Computed values

An N atom (bonded to 2 C and Hf) of intact adsorbed HfCp(NMe2)3 on pristine (001) facet of m-HfO₂ (coverage 0.95 per nm²) was studied in HSE06 ΔSCF on r2SCAN+rVV10 geometries (remark: its lab check passed, but had no case like this; the surface is metastable, as it has a lower form; partly dissociated, with a bond stretched by over 18%; a bond of the surface opens), where its N 1s BE (vs. E_vac of the adsorbate-free surface, one-point calibration to experiment) equals 402.59 eV.
A surface N atom (bonded to H and 2 Si; 0.3 Å below the adsorbate-free surface's top heavy atom) beside reacted hexafluoroacetylacetone (enol) (split into C5HF6O2 (on N and Si) and H (on N)) on pristine β-Si₃N₄(0001) (coverage 0.67 per nm²) was studied in HSE06 ΔSCF on r2SCAN+rVV10 geometries (remark: its lab check passed, but had no case like this; the surface is metastable, as it has a lower form; other products may be lower), where its N 1s BE (vs. E_vac of the adsorbate-free surface, one-point calibration to experiment) equals 403.21 eV and its nitrogen 1s core-electron binding energy shift (ΔCEBE) from the same level in the substrate equals 0.56 eV.
A surface N atom (bonded to 3 Ti, and to Si of the adsorbate; 0.1 Å above the adsorbate-free surface's top heavy atom) beside the adsorbed product of the step N-H* + SiH2Cl2 → N-SiH2Cl* + HCl on TiN(111), with a full layer of NH in the places of the next N (coverage 1.08 per nm²) was studied in PBEsol ΔSCF on r2SCAN+rVV10 geometries (remark: its lab check passed, but had no case like this; an idealized termination; the product may have lower forms), where its N 1s core-level binding energy (CLBE, Fermi-level reference, aligned to one measured peak) equals 396.74 eV and its nitrogen 1s core-electron binding energy shift (ΔCEBE) from the same level in the substrate equals -0.69 eV.